Within PBE, MnZn$_4$S$_5$ in P3m1 ((11-20) in-plane biaxial strain of -2.4%) (remark: doubtful: the gap is so narrow that the bands may be inverted) is found to have an electron effective mass m* of 2.26 mₑ.
NaBiO$_2$ in P2$_1$/m was studied in PBE, where its electron effective mass m* equals 0.45 mₑ.
Within PBE, Cs$_2$InBiBrCl$_5$ in I4mm is found to have an electron effective mass m* of 0.29 mₑ.
Within r²SCAN, Ba$_3$ZrTi$_2$O$_9$ in Amm2 ((001) in-plane biaxial strain of +2%) is found to have an electron effective mass m* of 1.09 mₑ.